DFT results

wurtzite AlN alloyed with Ca and Sn at 16.7% and 16.7% of the cation sites, respectively (zero stress, one Al₃₂Ca₈Sn₈N₄₈ special quasirandom structure (SQS), single-domain) was studied in HSE06 hybrid DFT (remark: not checked against measurements), where its piezoelectric constant e33 equals 1.35 C/m², its piezoelectric constant e31 equals -0.63 C/m², its piezoelectric constant e15 equals -0.37 C/m² and its piezoelectric constant e31,f of a clamped film equals -1.15 C/m².

Within transition-state theory on ωB97M-V//r²SCAN+rVV10, the reaction O-[C5H13O2Si]* + HfCp(NMe2)3 → O-Hf(C5H5)(NMe2)2* + [C5H13O2Si]NMe2 (HfCp(NMe2)3 = (cyclopentadienyl)tris(dimethylamido)hafnium) at a full inhibitor layer of trimethoxy(propyl)silane (bound by Si(nPr)(OMe)3 + H* → SiC5H13O2* + CH4O; 2.8 per nm²) on amorphous SiO2 with 4.1 OH per nm² (1.45 nm² cell, gas at 10 Pa) (remark: not checked against measurements; from a constrained structure, not a true saddle; one patch of a glass that a learned potential made; the slab has a lower form; with estimated vibrations) is found to have a log10 of the rate constant of the reaction from the adsorbed state in s⁻¹ (250 °C) of -27.5.

Within PBEsol with a finer k-mesh on r²SCAN+rVV10 geometries, a parallel-plate capacitor of wurtzite-type Al₀.₇₅Sc₀.₂₅N(0001) with both W(110) plates grounded (film thickness: 8 cation planes, alloy order: zigzag minority-cation chains, electrodes: bcc W strained to the film, interfaces: abrupt, single domain) (remark: the same calculation in HSE06 missed its lab check; the electrode is strained by up to 6.7%) is found to have an electron barrier (interface that the polarization points away from) of 1.15 eV, an electron barrier (interface that the polarization points toward) of 1.94 eV, a hole barrier (interface that the polarization points away from) of 2.53 eV and a hole barrier (interface that the polarization points toward) of 1.74 eV.

wurtzite-type AlN with scandium substituted on 50% of the cation sites ((0001) film with εxx = εyy = -3% in the film plane, one Al₂₄Sc₂₄N₄₈ SQS supercell, all dipoles reversed together via the layered hexagonal structure) was studied in r²SCAN+rVV10 (remark: this method missed its lab check; real films switch at far lower fields), where its intrinsic coercive field from the path's steepest slope (forward) equals 22.4 MV/cm and its intrinsic coercive field from the path's steepest slope (backward) equals 22.0 MV/cm.